With r2SCAN meta-GGA, we obtain for an In atom (bonded to 6 O; 3.58 Å from the defect) at an O vacancy holding one H (charge +1; as H on metal; the missing O was bonded to 1 In and 2 Zn; nearest metals Zn at 1.9 Å, In at 2.0 Å, Zn at 2.0 Å, In at 3.2 Å and Zn at 3.3 Å) in amorphous In-Zn oxide (In:Zn = 1:2) (remark: such values missed their lab check, which had only other elements; a learned potential made the glass) a ¹¹⁵In quadrupolar coupling constant C_Q of 130 MHz and an EFG asymmetry parameter η of 0.41.
With LAK on r²SCAN geometries, we obtain for an In atom (bonded to 6 O at 2.09 to 2.29 Å) (the lower in coupling of 2 such) in a-InGaZnO<sub>4</sub> (cooling rate 3 K/ps) (quenched, defect-free, sample ID 8) (remark: such values missed their lab check, which had only other elements; a learned potential made the glass) a ¹¹⁵In quadrupolar coupling constant C_Q of -239 MHz.
Calculations on an In atom (bonded to 6 O; to 5 O without the defect; 2.89 Å from the defect) at interstitial H (charge +1; as a hydroxyl; nearest metals Ga at 2.5 Å, Ga at 2.6 Å, In at 2.9 Å, In at 3.3 Å and Zn at 3.5 Å) in amorphous oxide with a metal composition of In:Ga:Zn = 1:3:2 with r2SCAN meta-GGA (remark: such values missed their lab check, which had only other elements; a learned potential made the glass) yield a ¹¹⁵In quadrupolar coupling constant C_Q of -254 MHz and an EFG asymmetry parameter η of 0.52.
With LAK on r²SCAN geometries, we obtain for an In atom (bonded to 6 O at 2.12 to 2.28 Å) (the lower in coupling of 2 such) in amorphous oxide of In and Ga in the atomic ratio 2:1 (quenched, defect-free, sample ID 1) (remark: such values missed their lab check, which had only other elements; a learned potential made the glass; the sign means little, as η is near 1) a ¹¹⁵In quadrupolar coupling constant C_Q of -62 MHz.